compound; symmetry; case; method; remark; result
unimolecular gas-phase decomposition of HfCl3(NC4H8) to HfCl3 + NC4H8; -; ligand: pyrrolidino; ωB97M-V//ωB97X-D3(BJ); not checked against measurements; BDE at 0 K 4.19 eV
cubic GaAs; F-43m, No. 216; Zn interstitial at the Ga-core 90° Shockley partial dislocation, Burgers vector 1/6⟨112⟩, line along ⟨110⟩, glide plane (111), core structure: glide set, with the double-period reconstruction, one defect per 16.0 Å of line; r2SCAN; "this method missed its lab check in Si; includes the potential of a charged line, which depends on the cell"; defect–dislocation binding energy for q = +2, positive for attraction 1.48 eV
InGaZnO4 in the amorphous state; -; "O atom (of a hydroxyl; neighbours Ga at 1.92 Å (which has 4 O), In at 2.22 Å (6 O); H at 0.975 Å; 0.97 Å from the defect) at interstitial H (charge -1; as a hydroxyl; nearest metals Ga at 2.4 Å, Zn at 2.7 Å, In at 2.7 Å, Ga at 2.9 Å and Ga at 3.0 Å)"; HSE06 ΔSCF on r²SCAN geometries; "a learned potential made the glass; metals trap two of the electrons, and in HSE06 such forms are almost never as stable as charge +1; includes a lasting rearrangement of the glass; without the cell's charged background, about 0.2 eV higher per unit of positive charge"; O 1s BE shift vs. mean O BE of the defect-free film 1.54 eV
surface reaction Ta(NH)Cl4(ads) → Ta(HCl)NCl3(ads) on N-terminated ε-TaN(10-11); -; -; optB88-vdW//rev-vdW-DF2; "this method puts whole depositions too far uphill; a bond is so stretched that an adsorbate may be little more than its pieces"; reaction energy relative to isolated adsorbed species, without coadsorbate interactions 1.20 eV